HSE predicts that vanadium at the hafnium position (site 1 of 2) in Hf$_{4}$Zr$_{2}$C$_{5}$ in R$\bar{3}$m (1 in 12) has a substitution energy of -0.2 eV.

GGA-PBEsol predicts that the point defect Lu$_\text{Nb}$ (next to 5 Au and 9 Nb) in Nb$_{3}$Au$_{2}$ in I4/mmm (1 in 15) has a substitution energy of -0.2 eV.

GGA-PBEsol gives the point defect Sr$_\text{Y}$ in YRuAl$_{11}$ in C2/m (1 in 4) a substitution energy of 0.5 eV.

AM05 gives the point defect In$_\text{Ag}$ (next to 10 Ag and 2 Pd) in Pd$_{2}$Ag$_{7}$ in P$\bar{3}$1m (1 in 21) (remark: doubtful: it includes the strain energy of another functional's geometry) a substitution energy of -0.3 eV.